First-principles data

## amorphous SiO₂ bearing 4.1 silicon-bound CH₃ groups per square nanometer, C atom (in a molecule with no bond to the surface; bonded to 3 F and C) of intact adsorbed CF3COOH, adsorption density 0.69 nm⁻²
HSE06 ΔSCF on r²SCAN+rVV10 geometries results
remark: its lab check passed, but had no case like this; one small patch, and a learned potential made the glass
binding energy Eb of the carbon 1s level with respect to the vacuum level of the surface without adsorbates (calibrated to one measured line): 298.06 eV